{"formula": "monoclinic HfO2", "sg": "P21/c", "case": "W_Hf-C_O associate, charge -2, at a 4-fold site of O, C1 symmetry, local vibrational mode: the only one", "xc": "RPBE at r2SCAN's lattice", "remark": "its lab check passed, but had no case like this; may lie within the host's longitudinal optical band", "harmonic wavenumber [cm-1]": 856}
{"formula": "OH/H-terminated Si(100)-(2×1) (one of each per dimer, all OH on the same side of the dimer row)", "case": "band of the Si-H stretch of SiH bonded to three Si (one mode per cell) at the reacting site after the step O-H* + HfCl4 → O-HfCl3* + HCl, cell area 1.2 nm²", "xc": "rev-vdW-DF2", "remark": "the product may have lower forms", "harmonic wavenumber [cm-1]": 2114}